Relaxed structures from a DFT study of the reaction SiHCl2* → SiCl2* + H* (decomposition of an adsorbed fragment; the group's H moves to a surface Ge atom that is two bonds from its site) at the two atoms of one dimer (Ge-SiHCl2 and Ge-H) on otherwise clean Si(001)-2×1, with its top layer of Ge

They can include metastable forms and reference structures, such as a clean host or a free molecule. Learned potentials proposed many of the starting structures, and made any amorphous part.

A slab (Cl2Ge16H34Si97), relaxed in r2SCAN+rVV10 with the first 64 atoms held:
149
Lattice="15.3748 0 0 0 15.3748 0 0 0 25" pbc="T T F"
H 1.922 0.789 6
H 5.766 0.789 6
H 9.609 0.789 6
H 13.453 0.789 6
H 1.922 3.055 6
H 5.766 3.055 6
H 9.609 3.055 6
H 13.453 3.055 6
H 1.922 4.633 6
H 5.766 4.633 6
H 9.609 4.633 6
H 13.453 4.633 6
H 1.922 6.899 6
H 5.766 6.899 6
H 9.609 6.899 6
H 13.453 6.899 6
H 1.922 8.476 6
H 5.766 8.476 6
H 9.609 8.476 6
H 13.453 8.476 6
H 1.922 10.742 6
H 5.766 10.742 6
H 9.609 10.742 6
H 13.453 10.742 6
H 1.922 12.32 6
H 5.766 12.32 6
H 9.609 12.32 6
H 13.453 12.32 6
H 1.922 14.586 6
H 5.766 14.586 6
H 9.609 14.586 6
H 13.453 14.586 6
Si 1.922 1.922 6.968
Si 5.766 1.922 6.968
Si 9.609 1.922 6.968
Si 13.453 1.922 6.968
Si 1.922 5.766 6.968
Si 5.766 5.766 6.968
Si 9.609 5.766 6.968
Si 13.453 5.766 6.968
Si 1.922 9.609 6.968
Si 5.766 9.609 6.968
Si 9.609 9.609 6.968
Si 13.453 9.609 6.968
Si 1.922 13.453 6.968
Si 5.766 13.453 6.968
Si 9.609 13.453 6.968
Si 13.453 13.453 6.968
Si 0 1.922 8.327
Si 3.844 1.922 8.327
Si 7.687 1.922 8.327
Si 11.531 1.922 8.327
Si 0 5.766 8.327
Si 3.844 5.766 8.327
Si 7.687 5.766 8.327
Si 11.531 5.766 8.327
Si 0 9.609 8.327
Si 3.844 9.609 8.327
Si 7.687 9.609 8.327
Si 11.531 9.609 8.327
Si 0 13.453 8.327
Si 3.844 13.453 8.327
Si 7.687 13.453 8.327
Si 11.531 13.453 8.327
Si 15.325 -0.001 9.68
Si 3.892 3.846 9.692
Si 7.662 3.845 9.686
Si 11.551 3.849 9.701
Si 15.349 3.844 9.69
Si 3.859 7.681 9.677
Si 7.65 7.684 9.682
Si 11.568 7.675 9.664
Si 15.339 7.685 9.678
Si 3.889 11.538 9.676
Si 7.672 11.536 9.677
Si 11.592 11.544 9.669
Si 15.366 11.534 9.683
Si 3.867 15.372 9.694
Si 7.641 15.372 9.697
Si 11.524 15.368 9.695
Si 9.622 7.652 10.932
Si 9.645 11.566 10.932
Si 1.899 0.004 10.962
Si 1.937 3.846 10.967
Si 9.594 3.862 10.998
Si 1.908 7.69 10.965
Si 1.946 11.535 10.965
Si 9.575 15.356 11.011
Si 13.424 -0.001 11.106
Si 5.788 3.845 11.137
Si 13.455 3.847 11.127
Si 5.744 7.672 11.103
Si 13.446 7.678 11.102
Si 13.478 11.535 11.112
Si 5.779 11.55 11.103
Si 5.753 15.367 11.146
Si 9.704 9.613 12.154
Si 1.915 1.923 12.303
Si 9.561 1.927 12.31
Si 1.915 5.769 12.303
Si 9.573 5.786 12.343
Si 1.947 9.612 12.302
Si 1.911 13.459 12.298
Si 5.747 9.609 12.447
Si 9.534 13.419 12.364
Si 5.768 1.92 12.537
Si 13.455 1.912 12.51
Si 5.761 5.777 12.539
Si 13.447 5.772 12.523
Si 13.496 9.604 12.484
Si 13.456 13.458 12.507
Si 5.773 13.44 12.556
Si 7.841 9.603 13.49
Si 11.479 9.597 13.692
Si 0.068 1.792 13.798
Si 7.761 1.828 13.822
Si 11.438 1.947 13.757
Si 3.763 2.058 13.797
Si 3.759 5.642 13.797
Si 11.426 5.767 13.776
Si 0.069 5.904 13.798
Si 0.093 9.475 13.784
Si 3.794 9.749 13.798
Si 3.755 13.33 13.791
Si 11.452 13.4 13.783
Si 0.066 13.591 13.795
Si 7.74 5.812 13.863
Si 7.739 13.483 13.917
Ge 2.903 0.007 14.607
Ge 0.925 3.848 14.604
Ge 2.925 7.702 14.611
Ge 0.926 11.535 14.586
Ge 10.475 15.356 14.673
Ge 8.321 3.816 15.043
Ge 10.869 7.723 15.006
Ge 8.378 7.852 15.023
Ge 8.283 11.371 15.028
Ge 10.793 11.461 14.993
Ge 10.823 3.849 15.056
Ge 0.52 0.003 15.414
Ge 8.109 -0.001 15.43
Ge 3.307 3.849 15.411
Ge 0.536 7.696 15.414
Ge 3.299 11.541 15.401
H 11.429 7.773 16.433
H 11.419 3.82 16.47
Si 7.775 9.581 16.632
Cl 5.765 9.472 17.105
Cl 8.83 9.606 18.403
